DFT results

Q: What does r2SCAN+rVV10 give for neutral v_Ag in Ag2CdGeTe2Se2 (C2)?
A: The net moment change per monovacancy (ΔM_vac) is 0.00 μB.

Q: What does r2SCAN give for a neutral Ga vacancy in MnGa2S4 (I-4)?
A: The net moment change per monovacancy (ΔM_vac) is 1 μB.